According to r2SCAN, a disordered solid solution of Hf₀.₇₅V₀.₂₅B₂ (P6/mmm) has a ΔEf of -0.94 eV/atom. At the r2SCAN with HSE06 band edges level, S vacancy in Mg3SeS2 (Immm) (remark: further charges may be stable) shows a 300 K emission peak width (FWHM) for capture of a VBM hole by the +1 charge state of 0.50 eV. According to r2SCAN, the (100) facet of BeCdP₄Si₂ (I4̄) (2 P termination above BeCdSi₂, from the bulk band edges) has an IP of 5.59 eV. At the r2SCAN level, the (101̄0) facet of RhSnZr (P6̄2c) (Zr termination above Zr and 2 Rh) shows a surface energy of 1.71 J/m2. According to r2SCAN, Ga as a dilute alloying solute in Ag₂CaGe₂ (I4/mmm) (remark: it replaces Ag) has a solution energy referenced to the solute chemical potential at saturation of -0.06 eV and a solute misfit volume of 0.0 Å³ per solute atom. According to HSE06, Cl on O's site in cubic SrTiO3 (Pm-3m) (remark: further charges may be stable; The perfect crystal gains by a distortion that a defect or a carrier set off in another calculation, so it is probably unstable at 0 K, and these numbers are for the undistorted form) has a donor level (+/0) above Ev of 3.34 eV and a donor level (+/0) below Ec of 0.00 eV. At the r2SCAN level, the (100) facet of half-Heusler yttrium platinum antimonide (YSb termination above Pt, from the bulk band edges) shows an EA of 2.95 eV. According to r2SCAN+U, the (20-1) surface of alpha-CoV2O6 (C2/m) (ending in O over V, from the bulk band edges) has an EA of 6.33 eV. According to r2SCAN with HSE06 band edges, O-site Cl in fergusonite yttrium niobate (site 8f at 0.16 0.29 0.66) (remark: further charges may be stable) has a no. of unpaired electrons for defect charge +1 of 0.00, a no. of unpaired electrons for defect charge 0 of 1 and a no. of unpaired electrons for defect charge -1 of 0.00. According to r2SCAN+rVV10 with HSE06 band edges, Te-site Fe in Bi₆O₁₂Te (R3̄) (remark: further charges may be stable) has a no. of unpaired electrons for defect charge -5 of 5. At the HSE06 level, the (10-10) surface of K5AuP2 (P63/mmc) (ending in half a plane of K over K3AuP2, from the bulk band edges) shows an EA of 0.75 eV. According to HSE06, O-site C in O₂RbSm (R3̄m) (remark: further charges may be stable; 4f levels left out) has a transition level (4+/0) above Ev of 2.51 eV, a transition level (4+/0) below Ec of 2.42 eV, an acceptor level (0/-) above Ev of 3.34 eV, an acceptor level (0/-) below Ec of 1.59 eV, a double acceptor level (-/2-) above Ev of 3.95 eV and a double acceptor level (-/2-) below Ec of 0.98 eV.